Calculated properties

DD-r²SCAN gives a Mn dopant on an In site (Mn(In)) in c-indium oxide (lowest formation energy configuration for each q) (remark: the supercell may bias an open shell's anisotropy; not checked against measurements) a lowest eigenvalue of the elastic dipole tensor in charge state 0 (positive for lattice expansion) of -10.4 eV, a second-largest principal component of the elastic dipole tensor for charge state 0 (positive if the defect expands the lattice) of -6.4 eV and a P_1 in the 0 charge state (elastic dipole principal values ordered P_1 ≥ P_2 ≥ P_3, positive for dilatation of the crystal) of -2.9 eV.
PBEsol on HSE06 geometries gives a substitutional Zn dopant paired with a substitutional Zn dopant (Zn(Si)–Zn(Si)) in c-silicon (charge -1, spin 1/2, about C2h symmetry, nucleus: Si with 4 Si at 2.34 to 2.36 Å, 2.34 Å from the atom with the most spin, mean of 4 alike) (remark: probably depends on the cell's size; the isotropic part lacks core polarization) a Si-29 contact hyperfine constant of -0.51 MHz and an axial spin-dipolar term b of the ²⁹Si A-tensor (A∥ = a_iso + 2b) of -2.14 MHz.